DFT results

[r²SCAN+SOC] Ba2PtZn3Ga4 in P-4m2, tetragonal, neutral Ba self-interstitial (Ba_i), supercell of 30 atoms: N(E) within ~0.4 eV of E_F = 0.466 states/eV per atom
[HSE12s] FrNa2P in Pmmn, (100) surface, 5.0 Å film: ionization energy = 2.38 eV
[MACE-MPA-0 (machine-learned potential)] Nb6Zr2VCr3 in Cmmm: mean atomic volume = 16.9 Å3/atom
[HSE06] kotulskite (PdTe) in P6_3/mmc, hexagonal, (10-10) surface plane, 7.2 Å thick layer (remark: doubtful: it includes the strain energy of another functional's geometry): γ_surf = 0.33 J m⁻²
[MEAM (force field)] MnFe5Co2 in Cmm2, orthorhombic: wavenumber of the lowest-lying optical phonon at the Brillouin zone centre (negative if imaginary) = 39.99 cm^-1
[PET-OMat-S (machine-learned potential)] Sc2RhGa3 in P6_3/mmc, hexagonal: wavenumber of the lowest-lying optical phonon at the Brillouin zone centre (negative if imaginary) = 66.93 cm^-1
[HSE06] Fe5Co3B4 in Cm, monoclinic, Mn substitutional on Fe (MnFe) (site 4 of 5), 1-in-15 replacement: N(E) within ~0.4 eV of E_F = 0.287 states/eV per atom, spin polarisation in the vicinity of the Fermi level = -17.99 %, net spin magnetisation per cell = 53.96 μ_B, highest spin magnetic moment among all atomic sites = 3.226 μ_B
[r²SCAN+SOC] Ta2WMoC4 in P3m1 (remark: doubtful: it includes the strain energy of another functional's geometry): ΔE_f = -0.25 eV per atom
[r2SCAN] cubic BaMoO3, Se substitutional on Mo (SeMo), doped with 12.5% selenium: N(E) within ~0.4 eV of E_F = 0.365 states/eV per atom
[HSEsol] Ba2SrS3 in P-3m1, trigonal, (10-10) surface plane, 11.4 Å thick layer: ionization energy = 4.24 eV
[r²SCAN+rVV10] Ni2CuTe2S4 in Cm, monoclinic: calculated band gap E_g = 0.00 eV
[r2SCAN] SrGe2I6, neutral I vacancy (next to 3 Ge) in a sheet, 27-atom cell, from the pure elements (remark: doubtful: it includes the strain energy of another functional's geometry): E_form = 2.46 eV